Task: estimate the HSE06 hybrid DFT result for indium substituting for tin (In_Sn) in cubic iron tin carbide Fe3SnC (Pm-3m) (on 1 of 8 sublattice sites) (remark: doubtful).
Answer: total spin magnetic moment of the cell 46.17 μB

Task: estimate the PET-MAD-S 1.6 (machine-learned potential) result for monoclinic Ag3CdHg2P3S12 (C2).
Answer: aggregate shear-wave velocity V_S 1.485 km/s and elastic Debye temperature θ_D 171.3 K

Q: What does r2SCAN meta-GGA give for a neutral N interstitial in BaAgZn2 (R-3m) (32-atom cell, from the pure elements)?
A: The formation energy is -0.49 eV.

Q: What does r2SCAN meta-GGA give for Zn substituting for Ca in CaAl2O4 (P21/m) (1 in 4) (remark: doubtful: it includes the strain energy of another functional's geometry)?
A: The ΔE_sub is 4.62 eV.

Q: What does optPBE-vdW give for tetragonal intermetallic Fe4CoPd2Ni (P4/mmm)?
A: The electronic DOS in a window of about ±0.4 eV centered on the Fermi energy is 0.972 states/eV per atom, the spin polarisation of the electronic states near the Fermi level is -41.74 % and the max. atomic spin moment m_s is 2.678 μB.

Q: What does HSE06 hybrid DFT give for hexagonal intermetallic ZrAuIn (P-62m) (remark: doubtful: it includes the strain energy of another functional's geometry)?
A: The E_f is -0.50 eV/atom.

Task: estimate the GGA-PBEsol result for a (110) film of Co4Ni (about 8 Å thick ({210} on the underlying cubic axes), with Fe for the outermost Co).
Answer: computed band gap E_g 0.00 eV

Task: estimate the r2SCAN meta-GGA result for a neutral O vacancy (site 5 of 5) in ZnMnSiO5 (P-1) (32-atom cell) (remark: not the ground state).
Answer: total spin magnetic moment of the cell 14 μB and max. atomic spin moment m_s 3.369 μB

Task: estimate the GGA-PBEsol result for the (001) face of monoclinic zinc tungsten oxide Zn2WO4 (C2/c) (6.5 Å thick) (remark: doubtful: the cells may differ in a second way, such as a distortion that only some of them made, so their differences needn't come from the stated change).
Answer: ionization energy 5.17 eV

Task: estimate the GGA-PBEsol result for a neutral Y vacancy (14-fold site) in Y3ZrRh4 (P4/mmm) (32-atom cell, from the pure elements).
Answer: formation energy 3.23 eV

Q: What does optB88-vdW give for the (110) face of tetragonal calcium lanthanum sulfide CaLaS2 (P4/mmm) (8.6 Å thick) (remark: doubtful)?
A: The E_vac − E_F is 2.31 eV.

Task: estimate the r2SCAN meta-GGA result for monoclinic BiVO4 (bismuth vanadium tetraoxide) (C2).
Answer: computed band gap E_g 3.26 eV

Task: estimate the r2SCAN meta-GGA result for platinum substituting for vanadium (Pt_V) in orthorhombic VSe (vanadium(II) selenide) (Cmcm) (on 1 of 16 sublattice sites) (remark: doubtful).
Answer: computed largest gap near E_F 0.387 eV and computed HOMO-LUMO gap 0.000 eV

Q: What does GGA-PBEsol give for calcium substituting for strontium (Ca_Sr) (16-fold site) in orthorhombic intermetallic Sr3Ag9Zn2 (Immm) (16.7% Ca substitution)?
A: The electronic DOS in a window of about ±0.4 eV centered on the Fermi energy is 0.379 states/eV per atom.

Q: What does GGA-PBEsol give for a neutral bismuth antisite on the gold site (Bi_Au) (site 2 of 4) in monoclinic intermetallic Au8Cu4Bi (C2/m) (vs. pure elements, 26 atoms/cell)?
A: The formation energy is 0.23 eV.

Q: What does BEEF-vdW give for the (001) face of monoclinic intermetallic W4Mo3 (C2/m) (15.6 Å thick)?
A: The E_vac − E_F is 4.26 eV.